r²SCAN gives Hf<sub>5</sub>Si<sub>4</sub> (P4<sub>1</sub>2<sub>1</sub>2) a bulk elastic modulus of 153 GPa.

r²SCAN predicts that W2O5 (Cmmm) has a mean atomic volume of 13.2 A^3/atom.